Computed values

When PtSr₂TeO₆ [I4/m] (+1.5% biaxial strain in (100), no Poisson relaxation) is calculated with DFT-PBE, the mean NN distance is 2.207 Å, the distance from platinum to the closest atom in its first coordination shell is 2.080 Å and the longest Pt–X distance (X = first-shell neighbor) is 2.121 Å. We ran DFT-PBEsol on Rb2KVF6 [Fm-3m] (-3.6% uniaxial strain along [111], other dimensions held) and found that its mean NN distance is 2.196 Å, its distance from rubidium to the closest atom in its first coordination shell is 3.015 Å and its longest Rb–X distance (X = first-shell neighbor) is 3.139 Å. We ran DFT-PBEsol on wurtzite ZnS [P63mc] (+1.5% biaxial strain in the (10-10) plane, other dimensions held) and found that its mean NN distance is 2.338 Å, its distance from sulfur to the closest atom in its first coordination shell is 2.338 Å and its longest S–X distance (X = first-shell neighbor) is 2.352 Å. We ran DFT-PBE on MoWN2 [P-3m1] (-3.6% uniaxial strain along [0001], other dimensions held) and found that its mean NN distance is 2.152 Å, its distance from tungsten to the closest atom in its first coordination shell is 2.150 Å and its longest W–X distance (X = first-shell neighbor) is 2.150 Å. We ran DFT-PBEsol on SnSi3 [Imm2] (on the lattice of GeSi3) and found that its mean NN distance is 2.334 Å and its avg. NN distance at the Sn site (4 neighbors) is 2.505 Å. We ran DFT-PBEsol on TiO₂ [Pca2₁] (constrained to the ZrO₂ lattice) and found that its mean NN distance is 1.862 Å and its avg. NN distance at the Ti site (7 neighbors) is 2.143 Å. When Al₃YN₄ [P3m1] (constrained to the InAl₃N₄ lattice) is calculated with DFT-PBEsol, the mean NN distance is 1.908 Å and the avg. NN distance at the Y site (4 neighbors) is 2.144 Å. We ran DFT (LDA) on Al₂InP₃ [P3m1] (constrained to the InAl₂As₃ lattice) and found that its mean NN distance is 2.459 Å and its avg. NN distance at the P site (4 neighbors) is 2.502 Å. When CdZn3O4 [Amm2] (+4.5% biaxial strain in the (001) plane, other dimensions held) is calculated with DFT-PBE, the mean NN distance is 2.084 Å, the distance from zinc to the closest atom in its first coordination shell is 2.028 Å and the longest Zn–X distance (X = first-shell neighbor) is 2.136 Å. When Ti₂SrBaO₆ [Pmm2] (uniaxial strain ∥ [100]: +2.25%, transverse dimensions constant) is calculated with DFT-PBEsol, the mean NN distance is 2.087 Å, the distance from barium to the closest atom in its first coordination shell is 2.790 Å and the longest Ba–X distance (X = first-shell neighbor) is 2.882 Å. We ran DFT-PBEsol on Cu₅Ca [P6/mmm] (constrained to the CaZn₅ lattice) and found that its mean NN distance is 2.658 Å and its first-shell ⟨d⟩ at the Cu site is 2.602 Å. When a sheet of TiSnTaTe6 is calculated with DFT-r2SCAN, the mean NN distance is 2.798 Å, the z_max − z_min of the atomic positions is 3.369 Å, the a-axis length is 6.954 Å and the avg. NN distance at the Te site (3 neighbors) is 2.870 Å. We ran DFT-r2SCAN on PtSn4-type Sn₄Ir (+1.5% biaxial strain in (001), no Poisson relaxation) and found that its mean NN distance is 2.779 Å, its distance from iridium to the closest atom in its first coordination shell is 2.779 Å and its longest Ir–X distance (X = first-shell neighbor) is 2.784 Å. We ran DFT-PBEsol on rutile-type FeF₂ (constrained to the MnF₂ lattice) (remark: doubtful) and found that its mean NN distance is 2.058 Å. When Ga₂In₂SSe₃ [R3m] (+1.6% biaxial strain in (0001), no Poisson relaxation) is calculated with PBE+D3(BJ), the mean NN distance is 2.559 Å, the distance from selenium to the closest atom in its first coordination shell is 2.523 Å and the longest Se–X distance (X = first-shell neighbor) is 2.636 Å. When Ti5Si3C [P63/mcm] (+1.5% biaxial strain in the (0001) plane, other dimensions held) is calculated with DFT-PBEsol, the mean NN distance is 2.397 Å, the distance from carbon to the closest atom in its first coordination shell is 2.155 Å and the longest C–X distance (X = first-shell neighbor) is 2.155 Å. When an isolated sheet of TlI (+2% in-plane biaxial strain) is calculated with DFT-PBE, the mean NN distance is 3.310 Å, the z_max − z_min of the atomic positions is 3.316 Å, the distance from thallium to the closest atom in its first coordination shell is 3.310 Å and the longest Tl–X distance (X = first-shell neighbor) is 3.612 Å. We ran DFT-r2SCAN on an isolated sheet of InI₃ and found that its mean NN distance is 2.939 Å, its z_max − z_min of the atomic positions is 3.404 Å, its a-axis length is 7.366 Å and its avg. NN distance at the I site (2 neighbors) is 2.939 Å. When ZrHf₂S₆ [C2/m] (-4.5% biaxial strain in (001), no Poisson relaxation) is calculated with PBE+D3(BJ), the mean NN distance is 2.508 Å, the distance from sulfur to the closest atom in its first coordination shell is 2.503 Å and the longest S–X distance (X = first-shell neighbor) is 2.547 Å. When TiAl3 [I4/mmm] (on the lattice of ZrAl3) is calculated with DFT-r2SCAN, the mean NN distance is 2.828 Å and the avg. NN distance at the Ti site (12 neighbors) is 2.901 Å. We ran DFT-PBE on VTiO₄ [I4̄m2] (uniaxial strain ∥ [001]: +1%, transverse dimensions constant) and found that its mean NN distance is 1.932 Å, its distance from vanadium to the closest atom in its first coordination shell is 1.924 Å and its longest V–X distance (X = first-shell neighbor) is 1.959 Å. We ran DFT-PBEsol on VHfCu₂O₄ [P4/mmm] (constrained to the Li₂HfVO₄ lattice) and found that its mean NN distance is 2.031 Å and its avg. NN distance at the Cu site (6 neighbors) is 2.091 Å. When Al₃NPAs [P3m1] (constrained to the Ga₃NPAs lattice) is calculated with DFT-PBEsol, the mean NN distance is 2.159 Å and the first-shell ⟨d⟩ at the Al site is 2.241 Å. When an isolated sheet of GaCl₃ (constrained to the ScCl₃ lattice) is calculated with DFT-PBEsol, the mean NN distance is 2.407 Å, the z_max − z_min of the atomic positions is 2.681 Å and the avg. NN distance at the Ga site (6 neighbors) is 2.407 Å. When AlCu₂Ag [F4̄3m] (constrained to the AgCu₂Sn lattice) is calculated with DFT-r2SCAN, the mean NN distance is 2.742 Å and the avg. NN distance at the Al site (8 neighbors) is 2.742 Å. When θ-Al₂O₃ (-4.5% biaxial strain in (001), no Poisson relaxation) is calculated with DFT-PBEsol, the mean NN distance is 1.754 Å, the distance from aluminum to the closest atom in its first coordination shell is 1.728 Å and the longest Al–X distance (X = first-shell neighbor) is 1.918 Å. When BiInAu₄ [R3] (constrained to the Au₄InSn lattice) is calculated with DFT-PBEsol, the mean NN distance is 2.821 Å and the avg. NN distance at the Bi site (16 neighbors) is 3.258 Å. When MoCrN₂ [P3̄m1] (-2.25% biaxial strain in (112̄0), no Poisson relaxation) is calculated with DFT-PBE (remark: doubtful), the mean NN distance is 2.035 Å, the distance from molybdenum to the closest atom in its first coordination shell is 2.130 Å and the longest Mo–X distance (X = first-shell neighbor) is 2.137 Å. When PdCo [Pm] (under +4.5% shear between [001] and [010]) is calculated with DFT-PBEsol, the mean NN distance is 2.505 Å, the distance from cobalt to the closest atom in its first coordination shell is 2.433 Å and the longest Co–X distance (X = first-shell neighbor) is 2.810 Å. We ran DFT-PBE on Ag₆STeI₂ [C2] (uniaxial strain ∥ [001]: -2.25%, transverse dimensions constant) and found that its mean NN distance is 2.674 Å, its distance from silver to the closest atom in its first coordination shell is 2.522 Å and its longest Ag–X distance (X = first-shell neighbor) is 3.037 Å. When a sheet of W4Te3S5 (-1.5% biaxial strain in its plane) is calculated with DFT-PBEsol, the mean NN distance is 2.480 Å, the z_max − z_min of the atomic positions is 3.499 Å, the distance from tungsten to the closest atom in its first coordination shell is 2.366 Å and the longest W–X distance (X = first-shell neighbor) is 2.814 Å. We ran DFT-PBE on Au₄Zr [Pnma] (under +2.25% shear between [100] and [010]) and found that its mean NN distance is 2.872 Å, its distance from gold to the closest atom in its first coordination shell is 2.838 Å and its longest Au–X distance (X = first-shell neighbor) is 3.053 Å.